Formula	System	Theory	Remark	Excess s-electron population in the atomic sphere over that of the same atom in the absence of the defect
a-GaZnO (Ga:Zn = 2:1)	Zn atom (with a share of the trapped electrons; neighbours O at 2.00, 2.01 and 2.08 Å; nearest metal Zn at 2.39 Å; 2.55 Å from the defect) at interstitial H (charge -1; as a hydroxyl; nearest metals Ga at 2.4 Å, Zn at 2.5 Å, Zn at 3.1 Å, Ga at 3.1 Å and Zn at 3.2 Å)	DFT (r2SCAN)	a learned potential made the glass; it may ionize in a larger cell; metals trap two of the electrons	0.10
a-InZnO (In:Zn = 1:5)	In atom (with a share of the trapped electrons; neighbours O at 2.15, 2.20, 2.22 and 2.28 Å; nearest metal Zn at 2.74 Å; 2.74 Å from the defect) at an O vacancy holding one H (charge -1; as H on metal; the missing O was bonded to 1 In and 3 Zn; nearest metals Zn at 1.8 Å, Zn at 2.0 Å, Zn at 2.2 Å, In at 2.7 Å and Zn at 3.0 Å)	DFT (r2SCAN)	a learned potential made the glass; it may ionize in a larger cell; metals trap two of the electrons, and in HSE06 such forms are almost never as stable as charge +1; includes a lasting rearrangement of the glass	0.12
amorphous form of In₂O₃	In atom (with a share of the trapped electrons; neighbours O at 2.16, 2.17, 2.18 and 2.26 Å; nearest metal In at 2.92 Å; 2.58 Å from the defect) at interstitial H (charge -1; as a hydroxyl; nearest metals In at 2.6 Å, In at 2.7 Å, In at 2.7 Å, In at 2.7 Å and In at 2.9 Å)	DFT (r2SCAN)	a learned potential made the glass; it may ionize in a larger cell; metals trap two of the electrons, and in HSE06 such forms are almost never as stable as charge +1	0.12
a-InGaO (In:Ga = 3:1)	Ga atom (with a share of the trapped electrons; neighbours O at 1.85, 1.90 and 1.92 Å; nearest metal Ga at 3.06 Å; 1.7 Å from the defect) at an O vacancy (charge 0; the missing O was bonded to 2 In and 2 Ga; nearest metals Ga at 1.7 Å, In at 2.3 Å, Ga at 2.4 Å, In at 2.5 Å and Ga at 3.5 Å)	DFT (r2SCAN)	a learned potential made the glass; the structure isn't a minimum in HSE06; it may ionize in a larger cell	0.11
a-GaZnO (Ga:Zn = 1:1)	Zn atom (with a share of the trapped electrons; neighbours O at 1.90 and 2.01 Å; nearest metal Zn at 2.38 Å; 1.88 Å from the defect) at an O vacancy (charge 0; the missing O was bonded to 4 Zn; nearest metals Zn at 1.8 Å, Zn at 1.8 Å, Zn at 1.9 Å, Zn at 3.0 Å and Ga at 3.3 Å)	DFT (r2SCAN)	a learned potential made the glass	0.10
amorphous 1:4:1 indium-gallium-zinc oxide	Ga atom (with a share of the trapped electrons; neighbours O at 1.90, 1.95 and 1.97 Å; nearest metal Ga at 2.46 Å; 1.67 Å from the defect) at an O vacancy (charge 0; the missing O was bonded to 3 Ga; nearest metals Ga at 1.4 Å, Ga at 1.7 Å, Ga at 2.0 Å, Ga at 3.3 Å and Ga at 3.7 Å)	DFT (r2SCAN)	a learned potential made the glass; includes a lasting rearrangement of the glass	0.11
amorphous 5:1:3 indium-gallium-zinc oxide	In atom (with a share of the trapped electrons; neighbours O at 2.11, 2.19, 2.20 and 2.22 Å; nearest metal In at 2.96 Å; 1.9 Å from the defect) at an O vacancy (charge 0; the missing O was bonded to 4 In; nearest metals In at 1.8 Å, In at 1.9 Å, In at 1.9 Å, In at 3.6 Å and In at 3.7 Å)	DFT (r2SCAN)	a learned potential made the glass	0.07
amorphous form of Ga₂O₃	Ga atom (with a share of the trapped electrons; neighbours O at 1.80, 1.83, 1.85 and 1.88 Å; nearest metal Ga at 2.90 Å; 2.29 Å from the defect) at an O vacancy (charge 0; the missing O was bonded to 4 Ga; nearest metals Ga at 2.0 Å, Ga at 2.1 Å, Ga at 2.3 Å, Ga at 2.3 Å and Ga at 3.1 Å)	DFT (r2SCAN)	a learned potential made the glass	0.04